compound & functional & result \\
\hline
Se_Si in the film at the a-Ti$_{0.50}$Si$_{0.50}$/Si interface (sample 21, site 10, neighbors: 7 Ti, 2 Si) & PET-MAD (a learned potential, unrelaxed) & segregation energy from the bulk -0.822 eV \\
In substituting for Si in plane 3 (site 4, 4 Si neighbors) at the a-Ti$_{0.50}$Si$_{0.50}$/Si interface, sample 3 & HSE06 + SOC & segregation energy from the bulk -1.31 eV; shift of the electron barrier 0.448 eV \\
B substituting for Si in plane 5 (site 1, 4 Si neighbors) at the a-Ti$_{0.50}$Si$_{0.50}$/Si interface, sample 10 & r²SCAN (VASP, relaxed) & segregation energy from the bulk -0.344 eV; shift of the electron barrier 1.11 eV; volume added by the dopant -11.6 Å³ \\
Si-site Ga at the junction of amorphous Ti$_{0.33}$(Si,Ge)0.67 with Si$_{0.5}$Ge$_{0.5}$ (sample no. 2, layer 4, site no. 1, local environment: 1 Ge, 3 Si) & HSE06 + SOC & segregation energy from the bulk 0.0179 eV; shift of the electron barrier 0.683 eV \\
Si-site P at the junction of amorphous Ti$_{0.50}$(Si,Ge)0.50 with Si$_{0.5}$Ge$_{0.5}$ (sample no. 2, layer 5, site no. 1, local environment: 2 Ge, 2 Si) & r²SCAN (our DFT code, unrelaxed) & segregation energy from the bulk -0.155 eV; shift of the electron barrier -0.602 eV \\
Sb for Ge in plane 4 (site 3, with 2 Ge and 2 Si as neighbours) at a contact of amorphous Ti0.50(Si,Ge)0.50 on Si0.5Ge0.5, sample 22 & PET-MAD (a learned potential, unrelaxed) & segregation energy from the bulk -0.0858 eV \\